Simulation summary

K3B6O10Cl [R3m] | r2SCAN | vib. free energy (50 K) 108 meV/atom | vib. free energy (100 K) 107 meV/atom | vib. free energy (200 K) 98 meV/atom | vib. free energy (298 K) 84 meV/atom | vib. free energy (600 K) 14 meV/atom | vib. free energy (1000 K) -128 meV/atom
SrLa₂Ta₂N₆ [I4/mmm, tetragonal] | r2SCAN | vib. free energy (50 K) 57 meV/atom | vib. free energy (100 K) 55 meV/atom | vib. free energy (200 K) 42 meV/atom | vib. free energy (298 K) 21 meV/atom | vib. free energy (600 K) -82 meV/atom | vib. free energy (1000 K) -275 meV/atom
In5S5Br [Pmn21] | r2SCAN | vib. free energy (50 K) 28 meV/atom | vib. free energy (100 K) 23 meV/atom | vib. free energy (200 K) -1 meV/atom | vib. free energy (298 K) -35 meV/atom | vib. free energy (600 K) -183 meV/atom | vib. free energy (1000 K) -438 meV/atom
Cs₂SnI₆ (cesium hexaiodostannate) [Fm3̄m, cubic] | r²SCAN+rVV10 | vib. free energy (50 K) 9 meV/atom | vib. free energy (100 K) -3 meV/atom | vib. free energy (200 K) -44 meV/atom | vib. free energy (298 K) -98 meV/atom | vib. free energy (600 K) -306 meV/atom | vib. free energy (1000 K) -642 meV/atom
Bi₂Se₃ (bismuth(III) selenide) [P2₁/m, monoclinic] | r²SCAN+rVV10 | vib. free energy (50 K) 17 meV/atom | vib. free energy (100 K) 8 meV/atom | vib. free energy (200 K) -23 meV/atom | vib. free energy (298 K) -66 meV/atom | vib. free energy (600 K) -242 meV/atom | vib. free energy (1000 K) -536 meV/atom
Ba₂TeSe [R3̄m, rhombohedral] | r²SCAN+rVV10 | vib. free energy (50 K) 15 meV/atom | vib. free energy (100 K) 7 meV/atom | vib. free energy (200 K) -25 meV/atom | vib. free energy (298 K) -68 meV/atom | vib. free energy (600 K) -247 meV/atom | vib. free energy (1000 K) -544 meV/atom
Ba₂InGaS₅ [Cmc2₁, orthorhombic] | r²SCAN+rVV10 | vib. free energy (50 K) 32 meV/atom | vib. free energy (100 K) 27 meV/atom | vib. free energy (200 K) 7 meV/atom | vib. free energy (298 K) -24 meV/atom | vib. free energy (600 K) -161 meV/atom | vib. free energy (1000 K) -403 meV/atom
Rb2AuBi [Cmcm] | r²SCAN+rVV10 | vib. free energy (50 K) 9 meV/atom | vib. free energy (100 K) -4 meV/atom | vib. free energy (200 K) -46 meV/atom | vib. free energy (298 K) -100 meV/atom | vib. free energy (600 K) -310 meV/atom | vib. free energy (1000 K) -648 meV/atom
Na₂AgF₄ [P2₁/c, monoclinic] | r2SCAN | vib. free energy (50 K) 41 meV/atom | vib. free energy (100 K) 39 meV/atom | vib. free energy (200 K) 24 meV/atom | vib. free energy (298 K) 0.0 meV/atom | vib. free energy (600 K) -116 meV/atom | vib. free energy (1000 K) -328 meV/atom
RbLi₂Ga₂(BO₃)₃ [P2/c, monoclinic] | r2SCAN | vib. free energy (50 K) 96 meV/atom | vib. free energy (100 K) 94 meV/atom | vib. free energy (200 K) 85 meV/atom | vib. free energy (298 K) 71 meV/atom | vib. free energy (600 K) -5 meV/atom | vib. free energy (1000 K) -155 meV/atom
BaIn₂Te₂Se₂ [Cccm, orthorhombic] | r²SCAN+rVV10 | vib. free energy (50 K) 19 meV/atom | vib. free energy (100 K) 11 meV/atom | vib. free energy (200 K) -19 meV/atom | vib. free energy (298 K) -60 meV/atom | vib. free energy (600 K) -232 meV/atom | vib. free energy (1000 K) -519 meV/atom
K₂BeO₂ [P2₁/c, monoclinic] | r2SCAN | vib. free energy (50 K) 64 meV/atom | vib. free energy (100 K) 61 meV/atom | vib. free energy (200 K) 47 meV/atom | vib. free energy (298 K) 24 meV/atom | vib. free energy (600 K) -81 meV/atom | vib. free energy (1000 K) -274 meV/atom
BaZn(SeO₄)₂ [R3̄, rhombohedral] | r2SCAN | vib. free energy (50 K) 69 meV/atom | vib. free energy (100 K) 66 meV/atom | vib. free energy (200 K) 54 meV/atom | vib. free energy (298 K) 35 meV/atom | vib. free energy (600 K) -61 meV/atom | vib. free energy (1000 K) -242 meV/atom
C6H16Br4Cu2N2 [P21/c] | r²SCAN+rVV10 | vib. free energy (50 K) 213 meV/atom | vib. free energy (100 K) 211 meV/atom | vib. free energy (200 K) 201 meV/atom | vib. free energy (298 K) 188 meV/atom | vib. free energy (600 K) 126 meV/atom | vib. free energy (1000 K) 7 meV/atom
BiCoO(AsO₄) [P1̄, triclinic] | r²SCAN+U | vib. free energy (50 K) 66 meV/atom | vib. free energy (100 K) 63 meV/atom | vib. free energy (200 K) 52 meV/atom | vib. free energy (298 K) 33 meV/atom | vib. free energy (600 K) -60 meV/atom | vib. free energy (1000 K) -240 meV/atom
Ba₂TiSe₄ [P2₁/m, monoclinic] | r²SCAN+rVV10 | vib. free energy (50 K) 24 meV/atom | vib. free energy (100 K) 17 meV/atom | vib. free energy (200 K) -11 meV/atom | vib. free energy (298 K) -49 meV/atom | vib. free energy (600 K) -211 meV/atom | vib. free energy (1000 K) -484 meV/atom